Calculated properties

* WC-type NNb, Ni dopant on a Nb site (Ni_{Nb}), 1 in 18: DFT-r2SCAN energy of substitution 3.73 eV
* trigonal Al₂GaO₆Sc(101̄0) surface in P3̄m1, 8.2 Å film: MACE-MPA-0 (machine-learned potential) E_surf 1.04 J m-2
* tetragonal Br₂LiRb(100) surface in P4/nmm, 10.0 Å film: HISS electron affinity (EA) 1.57 eV
* rhombohedral OTi₁₂Zr₆ in R3̄m: DFT-r2SCAN average DOS within approximately ±0.4 eV of the Fermi level 1.067 states/eV per atom
* rhombohedral O₄SrU in R3̄m: DFT-HSE06 calculated largest Eg near the Fermi energy 3.643 eV, calculated gap between the highest occupied and lowest unoccupied levels 3.643 eV
* trigonal Ag₂Mg₃Rh(101̄0) surface in P3̄m1, 7.8 Å film: mTASK calculated bandgap energy 0.00 eV
* monoclinic Ag₅Al₇Y in C2, neutral vacancy on the Al sublattice (V_{Al}) (next to 4 Ag and 6 Al), 26-atom cell, from the pure elements: DFT-r2SCAN formation energy 0.58 eV
* tetragonal InMnPd₆ in P4/mmm, neutral vacancy on the In sublattice (V_{In}), 32-atom cell: DFT-HSE06 average DOS within approximately ±0.4 eV of the Fermi level 0.490 states/eV per atom, spin polarization near the Fermi level -33.69 %, net magnetic moment of the simulation cell (spin only) 22.34 μ_B, maximum atom-resolved spin moment 4.455 μ_B
* hexagonal CN₂VW₂(112̄0) surface in P6̄m2, 5.7 Å film: DFT-r2SCAN average DOS within approximately ±0.2 eV of the Fermi level 0.510 states/eV per atom
* trigonal Hf₂S₅TaTe in P3m1, Se dopant on a S site (Se_{S}) (site 4 of 5), 1 in 20: rev-vdW-DF2 (remark: doubtful: it includes the strain energy of another functional's geometry) energy of substitution 0.64 eV
* triclinic SSe₇Sn₂Ti₂ in P1, neutral vacancy on the Se sublattice (V_{Se}) (site 2 of 5), 36-atom cell, from the pure elements: mBEEF (remark: doubtful: it includes the strain energy of another functional's geometry) formation energy -0.27 eV
* rhombohedral ClCsF₂ in R3̄m, neutral vacancy on the Cl sublattice (V_{Cl}), 32-atom cell, from the pure elements: DFT-PBEsol formation energy 2.01 eV
* tetragonal Ga₂MgTe₄ in I4̄2m: HISS calculated lowest direct bandgap 1.617 eV
* hexagonal Al₃Nb₂Pt in P6₃/mmc: MS-PBEl (remark: doubtful: it includes the strain energy of another functional's geometry) enthalpy of formation -0.74 eV atom⁻¹
* tetragonal Al₅Rh₄Ti in P4/mmm, neutral vacancy on the Al sublattice (V_{Al}) (site 2 of 3), 40-atom cell: r²SCAN+SOC average DOS within approximately ±0.4 eV of the Fermi level 0.343 states/eV per atom
* CoIn in P6/mmm, (10-10) surface, 10.4 Å film: PET-OMat-S (machine-learned potential) E_surf 1.19 J m-2
* orthorhombic AuInSe₃Sn(010) surface in Cmcm, 13.9 Å film: DFT-HSE06 mean distance to the closest neighbouring atom 2.589 Å, slab thickness between the outermost nuclei 12.73 Å, minimum interatomic distance 2.422 Å
* orthorhombic Au₂BaS₄Sn in C222₁, vanadium dopant on a Sn site, 1 in 4: DFT-r2SCAN net magnetic moment of the simulation cell (spin only) 1 μ_B, maximum atom-resolved spin moment 1.018 μ_B
* monoclinic NiPd₃Se₈ in C2/m, 2D form, 2 layers: rVV10 vacuum work function 5.23 eV
* cubic FeRuScZr(110) surface in F4̄3m, 8.9 Å film: DFT-r2SCAN (remark: doubtful) vacuum work function 4.11 eV
* cubic Cu₂InMg(110) surface in Fm3̄m, 6.6 Å film: DFT-HSE06 vacuum work function 4.32 eV
* monoclinic AsGa₃P₂ in C2/m: DFT-r2SCAN volume per atom 21.2 Å^3/atom
* orthorhombic F₅KZr(001) surface in Immm, 9.1 Å film: r²SCAN-L ionization energy 9.40 eV
* ScAuSi in P-6m2, (11-20) surface, 6.3 Å film: DFT (LDA) average DOS within approximately ±0.2 eV of the Fermi level 0.545 states/eV per atom